Calculated properties

crystal; case; theory; remark; gallium-69 hyperfine parameter along the principal axis of weakest coupling [MHz]; gallium-69 hyperfine parameter along the principal axis of second-strongest coupling [MHz]; ⁶⁹Ga A-tensor eigenvalue of largest magnitude [MHz]
zinc-blende GaAs; Cr substituting for Ga, charge -1, spin 2, about Cs symmetry, nucleus: Ga with 4 As at 2.41 to 2.46 Å, 4.07 Å from the atom with the most spin, mean of 2 alike; DFT-HSE06; the isotropic part lacks core polarization; 23.5; 23.5; 25.6